bilayer of α-In2Se3-type In2Te3 (fourfold side up) on α-In2Se3-type In2Te3 (fourfold side down) in AbBcA BcAaB stacking, bottom-up stacking notation, uppercase anions
functional: r2SCAN+rVV10
remark: not checked against measurements; a layer's own planes slip at some shifts, so it may keep its form only by symmetry
valence band maximum relative to the vacuum above (at 0.33 of the way from Γ to M): -4.740 eV
share of the valence band maximum on layer 1 from the bottom: 50 %
share of the valence band maximum on layer 2 from the bottom: 50 %
conduction band minimum relative to the vacuum above (at Γ): -3.915 eV
share of the conduction band minimum on layer 1 from the bottom: 50 %
share of the conduction band minimum on layer 2 from the bottom: 50 %

bilayer of SnSSe (S-Sn-Se from the bottom) on PtSe2 in AbC BaC stacking, site order bottom to top, uppercase = anion, coherently strained layers
functional: optB86b-vdW
remark: not checked against measurements
valence band maximum relative to the vacuum above: -5.564 eV
conduction band minimum relative to the vacuum above: -5.216 eV

bilayer of H-WSeTe (Se-W-Te from the bottom) in AbA BaB stacking, bottom-up stacking notation, uppercase anions
functional: rev-vdW-DF2
remark: not checked against measurements
valence band maximum relative to the vacuum above: -4.259 eV
conduction band minimum relative to the vacuum above: -3.414 eV

a 6-layer stack of BN in Ab Bc Ab Ca Bc Ca stacking, sites lettered from the bottom, anions in capitals
functional: rev-vdW-DF2
remark: not checked against measurements
valence band maximum relative to the vacuum above: -5.952 eV
conduction band minimum relative to the vacuum above: -1.925 eV

bilayer of WSiGeN4 (N-Si-N-W-N-Ge-N from the bottom) on MoSi2N4 in AbBcBbA CaAbAaC stacking, site order bottom to top, uppercase = anion, coherently strained layers
functional: LDA
remark: not checked against measurements
valence band maximum relative to the vacuum above: -5.820 eV
conduction band minimum relative to the vacuum above: -4.624 eV

a bilayer of SnSSe (S-Sn-Se from the bottom) on ZrS2 in AbC AcB stacking, sites lettered from the bottom, anions in capitals, strained to a common lattice
functional: r2SCAN+rVV10
remark: not checked against measurements
valence band maximum relative to the vacuum above (at Γ): -6.274 eV
share of the valence band maximum on layer 1 from the bottom: 0.00 %
share of the valence band maximum on layer 2 from the bottom: 100 %
conduction band minimum relative to the vacuum above (at M): -5.043 eV
share of the conduction band minimum on layer 1 from the bottom: 3 %
share of the conduction band minimum on layer 2 from the bottom: 97 %

ML NbOI2 (NbOI2 structure), +2% uniaxial strain along the halogen-bridged axis, other axis clamped, relaxed from a polar start
functional: PBEsol
remark: not checked against measurements
valence band maximum relative to the vacuum above: -5.206 eV
conduction band minimum relative to the vacuum above: -4.613 eV

bilayer of α-In2Se3-type Al2Se3 (fourfold side down) in AbBcA BcCaB stacking, bottom-up stacking notation, uppercase anions
functional: HSE06 on r2SCAN+rVV10 geometries
remark: not checked against measurements
valence band maximum relative to the vacuum above (at 0.24 of the way from Γ to M): -7.110 eV
share of the valence band maximum on layer 1 from the bottom: 0.00 %
share of the valence band maximum on layer 2 from the bottom: 100 %
conduction band minimum relative to the vacuum above (at M): -6.652 eV
share of the conduction band minimum on layer 1 from the bottom: 99 %
share of the conduction band minimum on layer 2 from the bottom: 1 %

bilayer of ZrSSe (Se-Zr-S from the bottom) on HfSe2 in AbC AcB stacking, site order bottom to top, uppercase = anion, coherently strained layers
functional: optB86b-vdW
remark: not checked against measurements
valence band maximum relative to the vacuum above: -5.514 eV
conduction band minimum relative to the vacuum above: -5.289 eV

bilayer of one GaSe-type AlSe layer on one polar α-In2Se3-type Ga2Se3 layer, with 1×1 on 1×1 cells and the polar layer strained to fit, dipole of the polar layer oriented away from GaSe-type AlSe, placed on its sixfold side
functional: rev-vdW-DF2 with spin-orbit coupling
remark: not checked against measurements
valence band maximum relative to the vacuum above (at 0.25 of the way from Γ to K): -5.856 eV
share of the valence band maximum on layer 1 from the bottom: 34 %
share of the valence band maximum on layer 2 from the bottom: 66 %
conduction band minimum relative to the vacuum above (at 0.96 of the way from Γ to M): -4.934 eV
share of the conduction band minimum on layer 1 from the bottom: 97 %
share of the conduction band minimum on layer 2 from the bottom: 3 %

bilayer of HfSSe (S-Hf-Se from the bottom) on HfS2 in AbC BaC stacking, site order bottom to top, uppercase = anion, coherently strained layers
functional: rev-vdW-DF2 with spin-orbit coupling
remark: not checked against measurements
valence band maximum relative to the vacuum above (at Γ): -5.693 eV
share of the valence band maximum on layer 1 from the bottom: 0.00 %
share of the valence band maximum on layer 2 from the bottom: 100 %
conduction band minimum relative to the vacuum above (at M): -5.339 eV
share of the conduction band minimum on layer 1 from the bottom: 97 %
share of the conduction band minimum on layer 2 from the bottom: 3 %

BP on WSSe (Se-W-S from the bottom) in AbA Ca stacking, site order bottom to top, uppercase = anion, coherently strained layers
functional: r2SCAN+rVV10
remark: not checked against measurements
valence band maximum relative to the vacuum above (at K): -5.363 eV
share of the valence band maximum on layer 1 from the bottom: 6 %
share of the valence band maximum on layer 2 from the bottom: 94 %
conduction band minimum relative to the vacuum above (at K): -4.211 eV
share of the conduction band minimum on layer 1 from the bottom: 4 %
share of the conduction band minimum on layer 2 from the bottom: 96 %

a bilayer of GaSe-type Ga2SSe (Se-Ga-Ga-S from the bottom) on PtSe2 in AbC BccB stacking, sites lettered from the bottom, anions in capitals, strained to a common lattice
functional: LDA
remark: not checked against measurements
valence band maximum relative to the vacuum above: -5.682 eV
conduction band minimum relative to the vacuum above: -4.570 eV

monolayer MgBr2 on monolayer SnSe2 (parallel, AbC AbC stacking), site order bottom to top, uppercase = anion, coherently strained layers
functional: LDA
remark: not checked against measurements
valence band maximum relative to the vacuum above: -5.931 eV
conduction band minimum relative to the vacuum above: -5.225 eV

monolayer TaOCl2 in the NbOI2 structure, structural relaxation initialized in a polar state
functional: PBEsol with spin-orbit coupling
remark: not checked against measurements; it has no polar well
valence band maximum relative to the vacuum above (at S): -5.607 eV
conduction band minimum relative to the vacuum above (at Y): -4.842 eV

bilayer of PtSSe (S-Pt-Se from the bottom) in AbC AcB stacking, bottom-up stacking notation, uppercase anions
functional: rev-vdW-DF2 with spin-orbit coupling
remark: not checked against measurements
valence band maximum relative to the vacuum above (at 0.25 of the way from Γ to K): -4.970 eV
share of the valence band maximum on layer 1 from the bottom: 63 %
share of the valence band maximum on layer 2 from the bottom: 37 %
conduction band minimum relative to the vacuum above (at 0.50 of the way from Γ to M): -4.389 eV
share of the conduction band minimum on layer 1 from the bottom: 23 %
share of the conduction band minimum on layer 2 from the bottom: 77 %